According to DFT-r2SCAN, an O atom (bonded to 1 In and 2 Ga; 3.13 Å from the defect) at an O vacancy holding two H (charge 0; as two H on metals; the missing O was bonded to 1 In and 2 Ga; nearest metals Ga at 1.6 Å, Ga at 2.1 Å, In at 2.4 Å, Ga at 3.2 Å and Ga at 3.6 Å) in amorphous InGaO_x (In/Ga = 1/5) (remark: not checked against measurements; a learned potential made the glass; with the core hole its sign may differ) has an initial-state contribution to the O 1s binding energy shift from the average over O atoms in the defect-free film of -0.01 eV and a ΔE_B(O 1s, initial state) with respect to the same site in the defect-free cell of -0.09 eV.
At the DFT-r2SCAN level, an O atom (bonded to 3 Ga; 3.88 Å from the defect) at an O vacancy holding two H (charge 0; as two H on metals; the missing O was bonded to 1 In, 1 Ga and 1 Zn; nearest metals Ga at 1.7 Å, Zn at 2.1 Å, In at 2.3 Å, Ga at 3.3 Å and Ga at 3.7 Å) in a-In–Ga–Zn–O with cation ratio In:Ga:Zn = 1:4:1 (remark: not checked against measurements; a learned potential made the glass; with the core hole its sign may differ) shows an initial-state contribution to the O 1s binding energy shift from the average over O atoms in the defect-free film of -0.77 eV and a ΔE_B(O 1s, initial state) with respect to the same site in the defect-free cell of -0.02 eV.
According to DFT-r2SCAN, an O atom (bonded to 3 In and 1 Zn; 3.23 Å from the defect) at an O vacancy (charge 0; the missing O was bonded to 3 In; nearest metals In at 1.7 Å, In at 2.0 Å, In at 2.3 Å, Ga at 3.0 Å and Ga at 3.5 Å) in a-In–Ga–Zn–O with cation ratio In:Ga:Zn = 3:2:1 (remark: not checked against measurements; a learned potential made the glass; with the core hole its sign may differ) has an initial-state contribution to the O 1s binding energy shift from the average over O atoms in the defect-free film of 0.32 eV and a ΔE_B(O 1s, initial state) with respect to the same site in the defect-free cell of 0.07 eV.
At the DFT-r2SCAN level, an O atom (bonded to 2 In and 2 Zn; 2.88 Å from the defect) at an O vacancy (charge 0; the missing O was bonded to 4 Zn; nearest metals Zn at 1.6 Å, Zn at 1.7 Å, Zn at 1.8 Å, Zn at 2.4 Å and Zn at 3.4 Å) in amorphous InZnO_x (In/Zn = 1/2) (remark: not checked against measurements; a learned potential made the glass; with the core hole its sign may differ) shows an initial-state contribution to the O 1s binding energy shift from the average over O atoms in the defect-free film of 0.02 eV and a ΔE_B(O 1s, initial state) with respect to the same site in the defect-free cell of -0.02 eV.
According to DFT-r2SCAN, an O atom (bonded to 1 In, 1 Ga and 1 Zn; 2.83 Å from the defect) at an O vacancy with one H 2.2 Å away (charge -1; as H on metal; the missing O was bonded to 2 Ga and 1 Zn; the metals nearest to the vacant site are Ga at 1.6 Å, Ga at 1.6 Å, Zn at 2.1 Å, Ga at 3.2 Å and Zn at 3.4 Å) in amorphous InGaZnO4 quenched at 3 K/ps (remark: not checked against measurements; a learned potential made the glass; metals trap two of the electrons, and in HSE06 such forms are almost never as stable as charge +1; without the cell's charged background, about 0.2 eV higher per unit of positive charge; with the core hole its sign may differ) has an initial-state contribution to the O 1s binding energy shift from the average over O atoms in the defect-free film of -0.32 eV and a ΔE_B(O 1s, initial state) with respect to the same site in the defect-free cell of 0.00 eV.
According to DFT-r2SCAN, an O atom (bonded to 1 In, 1 Ga and 2 Zn; 3.45 Å from the defect) at two interstitial H from a split H2 (charge 0; as one H on metal and a hydroxyl; the metals nearest to either H are Zn at 1.7 Å, Zn at 1.8 Å, Zn at 2.2 Å, In at 2.6 Å and In at 2.8 Å) in a-In–Ga–Zn–O with cation ratio In:Ga:Zn = 2:1:3 (remark: not checked against measurements; a learned potential made the glass; with the core hole its sign may differ) has an initial-state contribution to the O 1s binding energy shift from the average over O atoms in the defect-free film of -0.06 eV and a ΔE_B(O 1s, initial state) with respect to the same site in the defect-free cell of -0.03 eV.
At the DFT-r2SCAN level, an O atom (neighbours Ga at 1.94 Å (which has 5 O), In at 2.20 Å (6 O), In at 2.22 Å (5 O), In at 2.46 Å (5 O); 1.55 Å from the defect) at an O vacancy (charge 0; the missing O was bonded to 2 In and 1 Ga; nearest metals Ga at 1.6 Å, In at 1.7 Å, In at 2.7 Å, In at 2.9 Å and Ga at 3.4 Å) in amorphous InGaO_x (In/Ga = 1/2) (remark: not checked against measurements; a learned potential made the glass; with the core hole its sign may differ) shows an initial-state contribution to the O 1s binding energy shift from the average over O atoms in the defect-free film of -0.05 eV and a ΔE_B(O 1s, initial state) with respect to the same site in the defect-free cell of 0.62 eV.
According to DFT-r2SCAN, an O atom (bonded to 1 In and 3 Ga; to 1 In and 2 Ga without the defect; 3.00 Å from the defect) at an O vacancy (charge 0; the missing O was bonded to 2 In and 2 Ga; nearest metals In at 1.9 Å, Ga at 1.9 Å, Ga at 2.4 Å, In at 2.4 Å and In at 3.6 Å) in amorphous In-Ga-Zn oxide (In:Ga:Zn = 2:3:1) (remark: not checked against measurements; a learned potential made the glass; with the core hole its sign may differ) has an initial-state contribution to the O 1s binding energy shift from the average over O atoms in the defect-free film of -0.37 eV and a ΔE_B(O 1s, initial state) with respect to the same site in the defect-free cell of -0.27 eV.
At the DFT-r2SCAN level, an O atom (bonded to 4 In; 3.77 Å from the defect) at interstitial H (charge -1; as a hydroxyl; nearest metals Zn at 2.4 Å, In at 2.6 Å, In at 2.7 Å, In at 3.0 Å and In at 3.3 Å) in a-In–Ga–Zn–O with cation ratio In:Ga:Zn = 4:1:1 (remark: not checked against measurements; a learned potential made the glass; metals trap two of the electrons, and in HSE06 such forms are almost never as stable as charge +1; includes a lasting rearrangement of the glass; without the cell's charged background, about 0.2 eV higher per unit of positive charge; with the core hole its sign may differ) shows an initial-state contribution to the O 1s binding energy shift from the average over O atoms in the defect-free film of -0.07 eV and a ΔE_B(O 1s, initial state) with respect to the same site in the defect-free cell of -0.26 eV.
At the DFT-r2SCAN level, an O atom (bonded to 3 Ga; to 4 Ga without the defect; 2.45 Å from the defect) at an O vacancy with one H 2.4 Å away (charge -1; as H on metal; the missing O was bonded to 4 Ga; the metals nearest to the vacant site are Ga at 1.2 Å, Ga at 1.5 Å, Ga at 3.2 Å, Ga at 3.4 Å and Ga at 3.4 Å) in amorphous Ga2O3 (remark: not checked against measurements; a learned potential made the glass; metals trap two of the electrons; without the cell's charged background, about 0.2 eV higher per unit of positive charge; with the core hole its sign may differ) shows an initial-state contribution to the O 1s binding energy shift from the average over O atoms in the defect-free film of -0.52 eV and a ΔE_B(O 1s, initial state) with respect to the same site in the defect-free cell of -0.58 eV.
According to DFT-r2SCAN, an O atom (bonded to 1 In and 3 Zn; 2.98 Å from the defect) at an O vacancy (charge 0; the missing O was bonded to 1 In and 2 Zn; nearest metals In at 1.2 Å, Zn at 1.8 Å, Zn at 1.8 Å, In at 3.4 Å and Zn at 3.5 Å) in amorphous InZnO_x (In/Zn = 1/1) (remark: not checked against measurements; a learned potential made the glass; with the core hole its sign may differ) has an initial-state contribution to the O 1s binding energy shift from the average over O atoms in the defect-free film of -0.32 eV and a ΔE_B(O 1s, initial state) with respect to the same site in the defect-free cell of 0.01 eV.
According to DFT-r2SCAN, an O atom (bonded to 2 In and 1 Zn; 1.75 Å from the defect) at interstitial H (charge +1; as a hydroxyl; nearest metals Zn at 2.4 Å, In at 2.6 Å, Zn at 2.7 Å, In at 2.7 Å and In at 2.8 Å) in amorphous InZnO_x (In/Zn = 5/1) (remark: not checked against measurements; a learned potential made the glass; without the cell's charged background, about 0.2 eV higher per unit of positive charge; with the core hole its sign may differ) has an initial-state contribution to the O 1s binding energy shift from the average over O atoms in the defect-free film of 0.01 eV and a ΔE_B(O 1s, initial state) with respect to the same site in the defect-free cell of 0.19 eV.